First-principles data

PdIn in C2/m, neutral In vacancy (next to 5 In and 6 Pd), 30-atom cell, In-rich
functional: GGA-PBEsol
ΔE_f: 2.16 eV

La₈GeSe₄S₃ in R-3m, No. 166, neutral interstitial Ge (Geᵢ), supercell size: 32 atoms, reference: pure elements
functional: PET-OMat-S (machine-learned potential)
ΔE_f: 2.13 eV

BSF in P2₁/m, No. 11, neutral interstitial S (Sᵢ), supercell size: 24 atoms, reference: pure elements
functional: SevenNet-l3i5 (machine-learned potential)
remark: doubtful: it includes the strain energy of another functional's geometry
ΔE_f: 1.60 eV

lanthanum platinum germanide La₃Pt₄Ge₄ in Immm, No. 71, neutral interstitial Pt (Ptᵢ), supercell size: 33 atoms, reference: pure elements
functional: WC
remark: doubtful: it includes the strain energy of another functional's geometry
ΔE_f: -0.05 eV

In₆NP₄As in R3, No. 146, neutral As-on-In antisite defect (AsIn) (site 1 of 4), supercell size: 24 atoms, reference: pure elements
functional: GGA-PBEsol
ΔE_f: 1.52 eV

Hf2SnSe6 in C2/m, neutral Se vacancy (next to 3 Hf), 27-atom cell, from the pure elements
functional: HSE06+D3(BJ)
remark: doubtful: it includes the strain energy of another functional's geometry
ΔE_f: 3.26 eV

intermetallic Sc₄IrCu₂Zn in R-3m, No. 166, neutral vacancy on the Zn sublattice (VZn), supercell size: 32 atoms, reference: pure elements
functional: GGA-PBEsol
ΔE_f: 1.42 eV

sodium lanthanum selenide NaLaSe₂ in R-3m, No. 166, neutral vacancy on the La sublattice (VLa), supercell size: 52 atoms, reference: pure elements
functional: TM
remark: doubtful: it includes the strain energy of another functional's geometry
ΔE_f: 9.16 eV

Ti₂MoC₂Si in P6₃mc, No. 186, neutral Si-on-C antisite defect (SiC) (next to 3 Mo and 3 Ti), supercell size: 48 atoms, reference: pure elements
functional: r2SCAN+D3(BJ)
ΔE_f: 3.21 eV

ordered Hf₀.₈Zr₀.₂S₀.₂Se₁.₈ in P3m1, No. 156, neutral interstitial H (Hᵢ), supercell size: 45 atoms, reference: pure elements
functional: PET-OMat-S+D3(BJ) (machine-learned potential)
ΔE_f: 0.91 eV

intermetallic Hf₃MnIr₂ in P4/mmm, No. 123, neutral vacancy on the Mn sublattice (VMn), supercell size: 24 atoms, reference: pure elements
functional: MACE-MPA-0 (machine-learned potential)
ΔE_f: 1.44 eV

Fe4CoAl2 in R-3m, neutral Fe-on-Co antisite, 28-atom cell, from the pure elements
functional: MACE-MPA-0 (machine-learned potential)
ΔE_f: 0.29 eV

francium nickel fluoride Fr₂NiF₆ in Fm-3m, No. 225, neutral interstitial H (Hᵢ), supercell size: 36 atoms, reference: pure elements
functional: rMS-RPBEl
remark: doubtful: it includes the strain energy of another functional's geometry
ΔE_f: 2.44 eV

Ta2WRu9 in P4/mmm, neutral Ru vacancy (site 1 of 4), 48-atom cell, from the pure elements
functional: r2SCAN+SOC
remark: doubtful: it includes the strain energy of another functional's geometry
ΔE_f: 2.49 eV

intermetallic Sr₃Ir₄Sn₄ in I-42m, No. 121, neutral Ir-on-Sn antisite defect (IrSn), supercell size: 33 atoms, reference: pure elements
functional: r2SCAN+SOC
remark: doubtful: it includes the strain energy of another functional's geometry
ΔE_f: 1.33 eV

nickel gallium aluminum oxide NiGaAlO₄ in Imma, No. 74, neutral vacancy on the O sublattice (VO) (next to 1 Al, 1 Ga and 2 Ni), supercell size: 28 atoms, reference: pure elements
functional: GGA-PBEsol
remark: not the ground state
ΔE_f: 4.19 eV